Computed values

With scalar-relativistic MP2, we obtain for an isolated pair of neutral P and Nb atoms (lowest electronic state found, relative to the separate atoms) (remark: not checked against measurements; less sure, as one determinant describes the pair poorly) a potential energy of interaction with the atoms 1.2 Å apart of 43.46 eV.
Calculations on a pair of neutral Cs and Hg atoms in vacuum (pair energy minus the sum of the isolated-atom energies, lowest state found) with scalar-relativistic r2SCAN (remark: not checked against measurements) yield a potential energy of interaction with the atoms 2.6 Å apart of 1.528 eV, a potential energy of interaction with the atoms 2.8 Å apart of 0.916 eV, a potential energy of interaction with the atoms 3 Å apart of 0.472 eV, a potential energy of interaction with the atoms 3.25 Å apart of 0.149 eV, a potential energy of interaction with the atoms 3.5 Å apart of -0.007 eV and a potential energy of interaction with the atoms 3.75 Å apart of -0.075 eV.
With scalar-relativistic r2SCAN, we obtain for a pair of neutral Be and I atoms in vacuum (pair energy minus the sum of the isolated-atom energies, lowest state found) (remark: not checked against measurements; the basis may hold a barely bound electron too tightly) a potential energy of interaction with the atoms 0.3 Å apart of 1739.7 eV.
With scalar-relativistic r2SCAN, we obtain for a pair of neutral Zn and W atoms in vacuum (pair energy minus the sum of the isolated-atom energies, lowest state found) (remark: not checked against measurements; lacks spin-orbit coupling, which matters here) a potential energy of interaction with the atoms 1.6 Å apart of 12.01 eV, a potential energy of interaction with the atoms 1.8 Å apart of 4.974 eV, a potential energy of interaction with the atoms 2 Å apart of 1.573 eV, a potential energy of interaction with the atoms 2.2 Å apart of 0.049 eV and a potential energy of interaction with the atoms 2.4 Å apart of -0.551 eV.
Calculations on a pair of neutral Ru and Tl atoms in vacuum (pair energy minus the sum of the isolated-atom energies, lowest state found) with scalar-relativistic PBE0 (remark: not checked against measurements; lacks spin-orbit coupling, which matters here) yield a potential energy of interaction with the atoms 1.1 Å apart of 186.2 eV, a potential energy of interaction with the atoms 1.2 Å apart of 122.0 eV, a potential energy of interaction with the atoms 1.3 Å apart of 80.32 eV, a potential energy of interaction with the atoms 1.4 Å apart of 52.87 eV, a potential energy of interaction with the atoms 1.5 Å apart of 34.69 eV and a potential energy of interaction with the atoms 1.6 Å apart of 22.56 eV.
Calculations on an isolated pair of neutral Sr and Bi atoms (lowest electronic state found, relative to the separate atoms) with scalar-relativistic r2SCAN (remark: not checked against measurements) yield a potential energy of interaction with the atoms 0.8 Å apart of 738.1 eV, a potential energy of interaction with the atoms 0.9 Å apart of 460.1 eV and a potential energy of interaction with the atoms 1 Å apart of 296.2 eV.
Calculations on a free pair of neutral tungsten atoms (pair energy minus the sum of the isolated-atom energies, lowest state found) with scalar-relativistic LDA (remark: not checked against measurements) yield a potential energy of interaction with the atoms 1 Å apart of 258.4 eV.
Calculations on a pair of neutral Si and I atoms in vacuum (pair energy minus the sum of the isolated-atom energies, lowest state found) with scalar-relativistic ωB97M-V (remark: not checked against measurements) yield a potential energy of interaction with the atoms 0.25 Å apart of 7873.5 eV, a potential energy of interaction with the atoms 0.3 Å apart of 5255.9 eV, a potential energy of interaction with the atoms 0.35 Å apart of 3629.0 eV, a potential energy of interaction with the atoms 0.4 Å apart of 2556.9 eV, a potential energy of interaction with the atoms 0.45 Å apart of 1853.2 eV and a potential energy of interaction with the atoms 0.5 Å apart of 1382.4 eV.
With scalar-relativistic MP2, we obtain for a pair of neutral Mg and K atoms in vacuum (pair energy minus the sum of the isolated-atom energies, lowest state found) (remark: not checked against measurements) a potential energy of interaction with the atoms 0.4 Å apart of 1096.3 eV, a potential energy of interaction with the atoms 0.45 Å apart of 802.0 eV, a potential energy of interaction with the atoms 0.5 Å apart of 591.0 eV, a potential energy of interaction with the atoms 0.6 Å apart of 341.3 eV, a potential energy of interaction with the atoms 0.7 Å apart of 213.7 eV and a potential energy of interaction with the atoms 0.8 Å apart of 143.8 eV.
With scalar-relativistic MP2, we obtain for a pair of neutral Ca and Se atoms in vacuum (pair energy minus the sum of the isolated-atom energies, lowest state found) (remark: not checked against measurements) a potential energy of interaction with the atoms 1.6 Å apart of 10.34 eV, a potential energy of interaction with the atoms 1.8 Å apart of 2.880 eV, a potential energy of interaction with the atoms 2 Å apart of -0.843 eV and a potential energy of interaction with the atoms 2.2 Å apart of -2.470 eV.
Calculations on a pair of neutral Mn and La atoms in vacuum (pair energy minus the sum of the isolated-atom energies, lowest state found) with scalar-relativistic CCSD(T) (remark: not checked against measurements) yield a potential energy of interaction with the atoms 0.4 Å apart of 4099.6 eV, a potential energy of interaction with the atoms 0.45 Å apart of 2917.2 eV, a potential energy of interaction with the atoms 0.5 Å apart of 2079.4 eV, a potential energy of interaction with the atoms 0.6 Å apart of 1119.9 eV, a potential energy of interaction with the atoms 0.7 Å apart of 653.9 eV and a potential energy of interaction with the atoms 0.8 Å apart of 393.4 eV.
With scalar-relativistic ωB97M-V, we obtain for a pair of neutral N and Ni atoms in vacuum (pair energy minus the sum of the isolated-atom energies, lowest state found) (remark: not checked against measurements) a potential energy of interaction with the atoms 0.4 Å apart of 788.4 eV, a potential energy of interaction with the atoms 0.45 Å apart of 557.6 eV, a potential energy of interaction with the atoms 0.5 Å apart of 391.0 eV, a potential energy of interaction with the atoms 0.6 Å apart of 198.3 eV, a potential energy of interaction with the atoms 0.7 Å apart of 105.9 eV and a potential energy of interaction with the atoms 0.8 Å apart of 59.09 eV.